First-principles data

r2SCAN gives Mg3Cu13 [P4mm] a reflectivity at 450 nm of 46 %, a reflectivity at 550 nm of 71 %, a reflectivity at 633 nm of 85 % and a reflectivity at 650 nm of 87 %.
r2SCAN predicts that SrRh4Si4 [P42/nmc] has a reflectivity at 450 nm of 44 %, a reflectivity at 550 nm of 49 %, a reflectivity at 633 nm of 47 % and a reflectivity at 650 nm of 46 %.
r2SCAN+rVV10 gives Ir4SnBi12 [Im-3] a reflectivity at 450 nm of 60 %, a reflectivity at 550 nm of 57 %, a reflectivity at 633 nm of 60 % and a reflectivity at 650 nm of 60 %.
r2SCAN+rVV10 predicts that IrTe5 [C2/m] has a reflectivity at 450 nm of 57 %, a reflectivity at 550 nm of 62 %, a reflectivity at 633 nm of 62 % and a reflectivity at 650 nm of 62 %.
r2SCAN predicts that Sc2MgHf [P4/mmm] has a reflectivity at 450 nm of 47 %, a reflectivity at 550 nm of 60 %, a reflectivity at 633 nm of 58 % and a reflectivity at 650 nm of 56 %.
r2SCAN predicts that Sr3In2Sn2 [Immm] has a reflectivity at 450 nm of 50 %, a reflectivity at 550 nm of 48 %, a reflectivity at 633 nm of 42 % and a reflectivity at 650 nm of 42 %.
r2SCAN+rVV10 gives CdSnSb2 [I-42d] a reflectivity at 450 nm of 42 %, a reflectivity at 550 nm of 38 %, a reflectivity at 633 nm of 37 % and a reflectivity at 650 nm of 39 %.
r2SCAN gives Pu2C3-type Y2C3 a reflectivity at 450 nm of 27 %, a reflectivity at 550 nm of 63 %, a reflectivity at 633 nm of 67 % and a reflectivity at 650 nm of 69 %.
r2SCAN predicts that Ta3Nb8 [C2/m] has a reflectivity at 450 nm of 53 %, a reflectivity at 550 nm of 49 %, a reflectivity at 633 nm of 51 % and a reflectivity at 650 nm of 53 %.
r2SCAN gives face-centered cubic Sm a reflectivity at 450 nm of 56 %, a reflectivity at 550 nm of 59 %, a reflectivity at 633 nm of 62 % and a reflectivity at 650 nm of 63 %.
r2SCAN gives ReSi [P213] a reflectivity at 450 nm of 46 %, a reflectivity at 550 nm of 46 %, a reflectivity at 633 nm of 40 % and a reflectivity at 650 nm of 37 %.
r2SCAN+rVV10 predicts that Ba4NTe2 [I4/mmm] has a reflectivity at 450 nm of 18 %, a reflectivity at 550 nm of 15 %, a reflectivity at 633 nm of 11 % and a reflectivity at 650 nm of 10 %.